DFT results

According to LAK ΔSCF on r2SCAN geometries, a Hf atom (bonded to 6 O at 2.05 to 2.20 Å and 1 Mo at 3.52 Å; 2.7 Å into the monoclinic HfO2(010) from the electrode's outer plane) in a stack of monoclinic-phase HfO2(010) capacitor with Mo(110) electrodes and 5.6 excess O atoms per nm² (remark: atoms' shifts narrowly missed their lab check; one small model of the interface; a final state screened by an electron from the metal, up to 1 eV under the poorly screened one; the oxide's binding energies are probably too high) has a difference of the Hf 4f binding energy from that of gaseous HfF4 (the solid's counted from the Fermi level, and the gas's from the vacuum level) of -8.75 eV.
At the r2SCAN ΔSCF on HSE06 geometries level, the mean line of the regular Hf atoms inside the orthorhombic Hf0.5Zr0.5O2 in a stack of orthorhombic Hf0.5Zr0.5O2(100) on amorphous Al2O3 (remark: one small model of the interface; the alloy is an ordered stand-in) shows a difference of the Hf 4f binding energy from that of gaseous HfF4 (the solid's counted from the valence band maximum of orthorhombic Hf0.5Zr0.5O2, and the gas's from the vacuum level) of -10.84 eV.
According to r2SCAN ΔSCF, a Hf atom (bonded to 6 O at 2.06 to 2.19 Å; 2.6 Å from the defect's centre; 2.9 Å into the monoclinic HfO2(010) from the electrode's outer plane) at interstitial H (2.2 Å into the monoclinic HfO2(010) from the electrode's outer plane) in a stack of MIM structure with a monoclinic HfO2(010) dielectric, TiN(001) electrodes and 3.7 × 10¹⁴ cm⁻² of excess O (remark: atoms' shifts narrowly missed their lab check; one small model of the interface; the oxide's binding energies are probably too high) has a difference of the Hf 4f binding energy from that of gaseous HfF4 (the solid's counted from the Fermi level, and the gas's from the vacuum level) of -8.14 eV.
At the PBEsol ΔSCF on r2SCAN geometries level, a Hf atom (bonded to 5 O at 1.97 to 2.27 Å and 1 N at 2.17 Å; 2.2 Å into the amorphous HfO2 from the electrode's outer plane) in a stack of TiN(001)/a-HfO2/a-SiO2/TiN(001) with 1.7 nm⁻² of excess O (remark: atoms' shifts narrowly missed their lab check; one small model of the interface; a final state screened by an electron from the metal, up to 1 eV under the poorly screened one; the oxide's binding energies are probably too high) shows a difference of the Hf 4f binding energy from that of gaseous HfF4 (the solid's counted from the Fermi level, and the gas's from the vacuum level) of -9.02 eV.
At the LAK ΔSCF on r2SCAN geometries level, a Hf atom (bonded to 7 O at 2.00 to 2.27 Å; 5.2 Å into the monoclinic HfO2(010) from the electrode's outer plane) in a stack of monoclinic HfO2(010) between Pt(111) electrodes (remark: atoms' shifts narrowly missed their lab check; one small model of the interface; the oxide's binding energies are probably too high) shows a difference of the Hf 4f binding energy from that of gaseous HfF4 (the solid's counted from the Fermi level, and the gas's from the vacuum level) of -8.73 eV.
According to r2SCAN ΔSCF on HSE06 geometries, the mean line of the regular Hf atoms inside the amorphous HfO2 in a stack of amorphous HfO2 on amorphous SiO2 (remark: one small model of the interface) has a difference of the Hf 4f binding energy from that of gaseous HfF4 (the solid's counted from the valence band maximum of amorphous HfO2, and the gas's from the vacuum level) of -10.71 eV.
At the PBEsol ΔSCF on r2SCAN geometries level, a Hf atom (bonded to 6 O at 1.98 to 2.38 Å; 3.5 Å from the defect's centre; 3.0 Å into the monoclinic HfO2(010) from the electrode's outer plane) at Cl on O's site (2.1 Å into the monoclinic HfO2(010) from the electrode's outer plane) in a stack of monoclinic-phase HfO2(010) capacitor with W(110) electrodes and 5.6 excess O atoms per nm² (remark: atoms' shifts narrowly missed their lab check; one small model of the interface; includes a wider rearrangement of the stack; atoms move off their sites; a final state screened by an electron from the metal, up to 1 eV under the poorly screened one; the oxide's binding energies are probably too high) shows a difference of the Hf 4f binding energy from that of gaseous HfF4 (the solid's counted from the Fermi level, and the gas's from the vacuum level) of -8.57 eV.
At the LAK ΔSCF on r2SCAN geometries level, a Hf atom (bonded to 7 O at 2.01 to 2.30 Å; 5.2 Å into the amorphous HfO2 from the electrode's outer plane) in a stack of amorphous HfO2 film between (0001)-oriented ruthenium electrodes (remark: atoms' shifts narrowly missed their lab check; one small model of the interface; the stack has a lower, rebuilt form; the oxide's binding energies are probably too high) shows a difference of the Hf 4f binding energy from that of gaseous HfF4 (the solid's counted from the Fermi level, and the gas's from the vacuum level) of -9.09 eV.